Simulation summary

At the DFT (r2SCAN) level, a vacancy of O next to a vacancy of O in wurtzite BeO in P63mc (charge +2) (remark: such values missed their lab check, which had only other elements) shows an initial-state Be 1s binding-energy shift from the perfect crystal (one atom 1.3 Å from the defect's centre) of 1.62 eV, an initial-state Be 1s binding-energy shift from the perfect crystal (mean over 2 atoms 2.1 Å from the defect's centre, the lower in value of 2 sorts there) of 1.39 eV, an initial-state Be 1s binding-energy shift from the perfect crystal (one atom 2.1 Å from the defect's centre, the higher in value of 2 sorts there) of 1.57 eV, an initial-state Be 1s binding-energy shift from the perfect crystal (one atom 2.9 Å from the defect's centre) of 1.18 eV and an initial-state Be 1s binding-energy shift from the perfect crystal (mean over 2 atoms 3.0 Å from the defect's centre) of 1.52 eV.